Calculated properties

NaScZn4N4 [P2/m] by LDA → energy of formation -0.8 eV/atom
CuAu-ordered GaP0.5As0.5, -1% equibiaxial strain in (100) by PBE → energy relative to the unstrained cell 2.282 meV/atom, mean in-plane stress, positive in tension -1.595 GPa
orthorhombic TiTaO4 [Cmc2_1] by PBE → energy of formation -2.7 eV/atom
cubic caesium lead bromide by PBE (remark: without LO-TO splitting) → top optical phonon 76 cm-1